First-principles data

Q: What does DFT-r2SCAN give for tetragonal Zn3Au4Nb [P4/mmm]?
A: The resistivity × MFP, worst axis is 17.7 ×10⁻¹⁶ Ω m².

Q: What does DFT-r2SCAN give for orthorhombic In4AgSr [Cmcm]?
A: The avg. Bader vol. (Sr) is 20.5 Å3, the avg. Bader vol. (Ag) is 23.4 Å3 and the avg. Bader vol. (In) is 27.9 Å3.

Task: estimate the DFT-r2SCAN result for monoclinic Sn2Co [C2/m] (remark: metallic, and in good metals electrons carry most of the heat).
Answer: bulk modulus divided by modulus of rigidity 1.94, longitudinal acoustic velocity 3.54 km/s, transverse sound velocity 1.96 km/s, Debye sound velocity v_D 2.18 km/s, θ_Debye 238 K and κ_min 0.56 W/m·K

Task: estimate the DFT-r2SCAN result for HfTi2NbC4 [P2/m].
Answer: heat of formation -0.92 eV/atom

Q: What does r2SCAN+rVV10 give for monoclinic C8H18Cl4N2O4Pt [P21/c]?
A: The effective mass of electrons is 2.00 m_0.

Task: estimate the DFT-HSE06 result for rhombohedral AgCN [R3m].
Answer: calculated smallest valence-to-conduction band separation at the same k-point 4.67 eV and calculated band gap with SOC 4.08 eV

Task: estimate the DFT-r2SCAN result for orthorhombic AgRu2Y6 [Immm].
Answer: heat of formation -0.28 eV/atom

Q: What does r2SCAN shifted to the HSE06 gap give for monoclinic IrLiF5 [C2/c]?
A: The calculated absorption edge offset above E_g is 0.02 eV, the E_onset (direct absorption, α = 10/μm) is 4.05 eV, the α at 589 nm (direct transitions only) is 0.00 per μm and the ideal PCE at 0.5 μm absorber thickness (direct transitions only) is 12.0 %.